Calculated properties

L12 Pt$_{3}$Sn | rVV10 | density of states within about 0.4 eV of the Fermi level: 0.345 states/eV per atom
cadmium scandium nitride Cd$_{2}$ScN (R$\bar{3}$m, No. 166) | r²SCAN | density of states within about 0.4 eV of the Fermi level: 0.554 states/eV per atom
MoRh (P4/mmm) | M11-L | density of states within about 0.4 eV of the Fermi level: 0.661 states/eV per atom
MnNi$_{2}$Pd$_{2}$Cu$_{3}$ intermetallic (P4mm, No. 99), 1/1 superlattice | GGA-PBEsol | density of states within about 0.4 eV of the Fermi level: 0.967 states/eV per atom | spin polarisation near the Fermi level: 7.01 % | largest spin moment on one atom: 3.313 μB | magnetocrystalline anisotropy (positive for an easy axis): 0.004 meV/atom | magnetocrystalline anisotropy per volume (positive for an easy axis): 0.049 MJ/m³ | orbital moment of the most magnetic element: 0.014 μB
PtSiGe (P4/nmm), 1 + 1 superlattice | r²SCAN | density of states within about 0.4 eV of the Fermi level: 0.321 states/eV per atom
Pt2Pd2Ni2AlGa (Pmmm), 1 + 1 superlattice | OFR2 | density of states within about 0.4 eV of the Fermi level: 0.748 states/eV per atom | spin polarisation near the Fermi level: -29.81 % | largest spin moment on one atom: 0.502 μB
Ti$_{2}$Al$_{3}$Pt$_{3}$ intermetallic (R$\bar{3}$m, No. 166), 1/1 superlattice | rev-vdW-DF2 | density of states within about 0.4 eV of the Fermi level: 0.650 states/eV per atom
FeReAu2Ga4 (Pmm2), 1 + 1 superlattice | GGA-PBEsol | density of states within about 0.4 eV of the Fermi level: 0.580 states/eV per atom | spin polarisation near the Fermi level: -29.55 % | largest spin moment on one atom: 1.813 μB
Ag$_{2}$Pt intermetallic (P$\bar{3}$m1, No. 164) | HSEsol | density of states within about 0.4 eV of the Fermi level: 0.280 states/eV per atom
TiRhCu4 (F-43m) | r²SCAN (remark: doubtful: the average over energy may be far from the value at the Fermi level itself, and can even change the other way) | density of states within about 0.4 eV of the Fermi level: 0.613 states/eV per atom
Pt$_{6}$SnPb intermetallic (Fm$\bar{3}$m, No. 225), 1/1 superlattice | r²SCAN | density of states within about 0.4 eV of the Fermi level: 0.318 states/eV per atom
Zr$_{3}$Ru$_{2}$Ir intermetallic (P4/mmm, No. 123) | GGA-PBEsol | density of states within about 0.4 eV of the Fermi level: 0.622 states/eV per atom | shear modulus (Hill average): 68.53 GPa | Young's modulus (Hill average): 184.7 GPa | elastic constant C11: 290.6 GPa | elastic constant C12: 167.9 GPa | elastic constant C13: 149.5 GPa
A15 Mo$_{3}$Sn | HSEsol | density of states within about 0.4 eV of the Fermi level: 0.459 states/eV per atom
niobium tin arsenide NbSnAs (P4/nmm, No. 129) | DFT-LDA | density of states within about 0.4 eV of the Fermi level: 0.364 states/eV per atom
Nb$_{2}$Mo$_{5}$W$_{5}$ intermetallic (P2/m, No. 10), 1/1 superlattice | r2SCAN+SOC | density of states within about 0.4 eV of the Fermi level: 0.444 states/eV per atom
CrRuFeGa intermetallic (F$\bar{4}$3m, No. 216) | optB86b-vdW | density of states within about 0.4 eV of the Fermi level: 0.870 states/eV per atom | spin polarisation near the Fermi level: 70.79 % | largest spin moment on one atom: 1.262 μB
Ti$_{2}$Co$_{2}$SiGe (Pmc2$_{1}$, No. 26), 4/4 superlattice | r²SCAN | density of states within about 0.4 eV of the Fermi level: 0.707 states/eV per atom
rhenium boride ReB (I4$_{1}$/amd, No. 141) | r²SCAN | density of states within about 0.4 eV of the Fermi level: 0.436 states/eV per atom
sodium lithium titanium sulfide NaLiTi$_{2}$S$_{4}$ (P2$_{1}$/m, No. 11), 2/2 superlattice | BLYP | density of states within about 0.4 eV of the Fermi level: 0.524 states/eV per atom
cobalt palladium platinum silicide CoPdPt$_{6}$Si$_{4}$ (Pm, No. 6) | GGA-PBEsol | density of states within about 0.4 eV of the Fermi level: 0.345 states/eV per atom
Ga$_{2}$RuIr intermetallic (Fm$\bar{3}$m, No. 225) | GGA-PBEsol | density of states within about 0.4 eV of the Fermi level: 0.407 states/eV per atom
ZrMoSe4 (Cm) | r2SCAN+rVV10 | density of states within about 0.4 eV of the Fermi level: 0.527 states/eV per atom
ZnCoPd6 (P-3m1), 2 + 2 superlattice | HSE | density of states within about 0.4 eV of the Fermi level: 0.603 states/eV per atom | spin polarisation near the Fermi level: -52.01 % | largest spin moment on one atom: 2.423 μB
Mg$_{2}$LiY intermetallic (P4/mmm, No. 123), 1/1 superlattice | LAK | density of states within about 0.4 eV of the Fermi level: 0.686 states/eV per atom